Calculated properties

Compound & Space group & Method & E$_{surf}$ [J/m2] \\
\hline
Zr$_6$ZnTe$_2$ (11-20) surface & P-62m & r²SCAN & 1.5 \\
Zr$_5$RuSb$_2$ (210) surface & I4/mcm & PBEsol & 1.5 \\
MgBeO$_2$ (101) surface & I-42d & r²SCAN & 1.6 \\
ZrPd$_2$Si$_2$ (103) surface & I4/mmm & r²SCAN & 1.4 \\
stannite Cu$_2$HgSnS$_4$ (112) surface & - & r²SCAN & 0.4 \\
InSbSe (0001) surface & P-3m1 & r2SCAN+rVV10 & 0.1 \\
V$_2$RhIr$_5$ (112) surface & P4/mmm & r²SCAN & 2.7 \\
CaLaCoNbO$_6$ (010) surface & Pc & r²SCAN & 1.1 \\